{"formula": "thermal ALD of ScSi on Sc/Si-terminated ScSi(010) (axes c < a < b) from ScCp2Cl, then SiHCl3, then H2", "case": "doses: 10 Pa for 2 s then 100 Pa for 10 s then 100 Pa for 10 s, with 5 s purges", "xc": "a mean-field microkinetic model on optB88-vdW//rev-vdW-DF2 (worse than guessing on published processes)", "remark": "this model missed its lab check; the model has no silicide that is richer in Si; the model has no sink for the precursor's carbon, so any that stays limits growth; some by-products' volatility is assumed; saturation is unsure, as dense layers rebuild the surface; no growth of ScSi, with solid ScCl3 favoured; that may be false, as this functional puts deposition too far uphill", "net Sc growth per cycle (100 °C) [atoms/nm²]": 0.00}